Calculated properties

In the lab, unstrained Hf1 O2 (monoclinic, P21/c) shows a highest zone-centre phonon of 774 cm⁻¹ (highest Raman-active mode, Raman spectroscopy). At the GGA-PBEsol level, Hf1 O2 [No. 137] (-1.2% biaxial strain in the (100) plane) (remark: without LO-TO splitting) shows a top zone-centre optical mode of 682 cm⁻¹.
According to r²SCAN, As4 B2 Ba3 [No. 19] has a m_h* (harmonic average over directions) of 1.682 m0.